At the r2SCAN+rVV10 level, tetragonal SnAcCa2N (P4/mmm) shows an occupation n_6d per Ac atom of 2.1, an occupied Ac 6d band center relative to the Fermi level of -2.30 eV, an occupation n_5f per Ac atom of 0.4, an occupied Ac 5f band center relative to the Fermi level of -2.13 eV, an occupation n_5s per Sn atom of 1.4 and an occupied Sn 5s band center relative to the Fermi level of -6.93 eV.

According to r2SCAN+rVV10, rhombohedral SnNp3Cs3S8 (R-3m) has an occupation n_5p per Cs atom of 6.0, an occupied Cs 5p band center relative to the Fermi level of -9.43 eV, an occupation n_6d per Np atom of 2.0, an occupation n_5f per Np atom of 4.1, an occupied Np 5f band center relative to the Fermi level of -0.93 eV and an occupation n_5s per Sn atom of 1.5.

At the r2SCAN level, hexagonal Ni7Lu3B2 (P63/mmc) shows an occupation n_5d per Lu atom of 2.3, an occupied Lu 5d band center relative to the Fermi level of -2.94 eV, an occupation n_4f per Lu atom of 14, an occupied Lu 4f band center relative to the Fermi level of -4.78 eV, an occupation n_3d per Ni atom of 8.8 and an occupied Ni 3d band center relative to the Fermi level of -2.44 eV.

At the r2SCAN level, orthorhombic Al6Ni6Hf (Immm) shows an occupation n_5d per Hf atom of 3.3, an occupied Hf 5d band center relative to the Fermi level of -2.69 eV, an occupation n_3d per Ni atom of 8.9, an occupied Ni 3d band center relative to the Fermi level of -2.30 eV, an occupation n_3p per Al atom of 2.4 and an occupied Al 3p band center relative to the Fermi level of -3.99 eV.